First-principles data

transition-state theory on rev-vdW-DF2//r2SCAN+rVV10 run on amorphous SiO2 film surface with an areal OH density of 4.1/nm², reaction Ru(tmm)(CO)3 → Ru(tmm)(CO)2* + CO (Ru(tmm)(CO)3 = tricarbonyl(trimethylenemethane)ruthenium) at a full inhibitor layer of benzotriazole (bound by benzotriazole + OH* → C6H4N3* + H2O; 2.1 per nm²), less one molecule per cell,, 1.45 nm² periodic slab, gas held at 10 Pa (remark: not checked against measurements; a lower path may exist; from a constrained structure, not a true saddle; one patch of a glass that a learned potential made; the reference layer relaxed to a lower form; the slab has a lower form; with estimated vibrations) finished: log10 of the rate constant of the reaction from the adsorbed state in s⁻¹ (250 °C) = -8.6